Calculated properties

bare W(110), surface W atom (bonded to H and 10 W, and to Si of the adsorbate; level with the adsorbate-free surface's top heavy atom) beside reacted SiHCl3 (split into Cl2HSi (on W) and Cl (on W)), coverage 0.88 per nm² by r²SCAN ΔSCF on r²SCAN+rVV10 geometries (remark: its lab check passed, but had no case like this; other products may be lower) → W 4f7/2 binding energy (referenced to the Fermi level, calibrated to one measured line) 31.00 eV, W 4f7/2 chemical shift referenced to the substrate's own W 4f7/2 line -0.39 eV, initial-state contribution to the W 4f7/2 core-level shift relative to the substrate peak -0.34 eV, final-state contribution to the W 4f7/2 core-level shift relative to the substrate peak -0.05 eV